Simulation summary

formula  space group  system  theory  remark  result
Ba2In2O5  Ima2  +2% uniaxial strain along [100], other dimensions held  DFT-PBEsol  -  energy relative to the unstrained cell 2.755 meV/atom; uniaxial stress, positive in tension 2.907 GPa
B2 AuMg  -  uniaxial [001] strain of +3.6%  revPBE  doubtful  energy relative to the unstrained cell 3.625 meV/atom
Ga2 Th1  I41/amd  +0.8% biaxial strain parallel to (001)  DFT-PBEsol  -  energy relative to the unstrained cell 1.616 meV/atom; mean in-plane stress, positive in tension 1.475 GPa
ordered Hg0.75Zn0.25Te  P-4m2  -1.2% biaxial strain parallel to (001)  Stillinger-Weber (force field)  -  energy relative to the unstrained cell 1.657 meV/atom; mean in-plane stress, positive in tension -0.688 GPa
Ag1 Pb3  I4/mmm  (100) in-plane biaxial strain of +1.5%, no out-of-plane cell relaxation  EAM (force field)  -  energy relative to the unstrained cell 3.990 meV/atom; mean in-plane stress, positive in tension 1.540 GPa
Se1 Sn1 Te1 Zn1  Pm  (001) in-plane biaxial strain of -3%, no out-of-plane cell relaxation  DFT-PBEsol  -  energy relative to the unstrained cell 12.92 meV/atom; mean in-plane stress, positive in tension -2.252 GPa
MnFePtNi  Pmmm  +1.6% biaxial strain in the (010) plane  SevenNet-l3i5 (machine-learned potential)  -  energy relative to the unstrained cell 3.943 meV/atom; mean in-plane stress, positive in tension 3.015 GPa
S1 Zn1  P63mc  sheared by +3.38% between the [1-100] and [0001] axes  SevenNet-0 (machine-learned potential)  -  energy relative to the unstrained cell 1.983 meV/atom; shear stress 0.923 GPa